At the WC level, a neutral O vacancy (site 1 of 2) in Sr2Ti2O5 (space group P4/mmm) (36-atom cell, from the pure elements) (remark: doubtful: it includes the strain energy of another functional's geometry) shows an E<sub>form</sub> of 5.53 eV.